Calculated properties

At the ωB97X-D3(BJ) level, the gas-phase ligand exchange GeCl4 + BH3 → GeHCl3 + BH2Cl shows an entropy of reaction at 298 K and 1 bar of 27.6 J/(mol K) and a ΔZPVE from reactants to products of 4.3 kJ/mol.

At the ωB97M-V//ωB97X-D3(BJ) level, formation of rearranged OAc⁺ from Li(OAc) by electron impact in the gas phase (other products: Li + 2e⁻) (remark: not checked against measurements) shows a 0 K thermochemical threshold energy of 12.88 eV.

At the vdW-DF2 level, Sn(NMe2)4 adsorbed on bare TiN(100) (coverage 0.86 per nm², reacted: split into SnC6H18N3 (on Ti) and C2H6N (on Ti), 1 Sn-N bond opened) (remark: the same calculation in r2SCAN+rVV10 missed its lab check; other products may be lower) shows a reaction energy for chemisorption from the gas, with reaction at the surface (negative = exothermic) of -4.26 eV.

At the RPBE//rev-vdW-DF2 level, Ir(211) with adsorbed NHN (remark: the same calculation in rev-vdW-DF2 missed its lab check) shows a formation energy referenced to gas-phase NH3 and H2 of 1.45 eV.

According to CCSD(T)//PBE0-D3(BJ), the gas-phase reaction MoO2 → MoO + O (remark: not checked against measurements; a large T1 diagnostic) has a BDE at 298 K of 625.9 kJ/mol.

At the r2SCAN with semicore states level, an O atom (bonded to 2 In and 2 Zn at 1.96 to 2.30 Å) in amorphous In-Ga-Zn-O (In:Ga:Zn = 1:1:2) (sample 1, generated by quenching, no defect introduced) (remark: such values missed their lab check; a learned potential made the glass) shows an oxygen-17 quadrupolar coupling C_Q of -1.89 MHz.

According to r2SCAN on r2SCAN+rVV10 geometries, a freestanding anatase (I41/amd) TiO2 (001) slab with 6 cation layers (2×2 surface unit cell, area 57 Å², HF adsorbed on both sides, 6 on each) (remark: not checked against measurements) has an E_surf (mean of both faces, relative to the crystal and free HF at 0 K) of -1.24 J/m² and an energy of adsorption on the initially bare film, per HF (negative when energetically favoured) of -1.430 eV.

According to RPBE//rev-vdW-DF2, the reaction 12/7 Ni2Si(s) + Ni(EtCp)2(g) → 1/7 Ni31Si12(s) + 19/2 C(s) + 9/2 CH4(g) (remark: this method missed its lab check, putting depositions too far uphill) has an electronic energy of reaction of -5.02 eV, a Gibbs free energy of reaction at 200 °C and 1 bar partial pressure of each gas of -7.09 eV, a Gibbs free energy of reaction at 300 °C and 1 bar partial pressure of each gas of -7.47 eV and a Gibbs free energy of reaction at 400 °C and 1 bar partial pressure of each gas of -7.82 eV.